DFT results

H-free amorphous silicon oxycarbide (9% C) with one extra In atom, mean over cells' lowest sites by DD-PBE0 on r2SCAN geometries (remark: not checked against measurements; the glass is a bond-switching model; a charge between them is left out, as it didn't stay on the guest) => (+3/+1) level relative to the valence band maximum 1.35 eV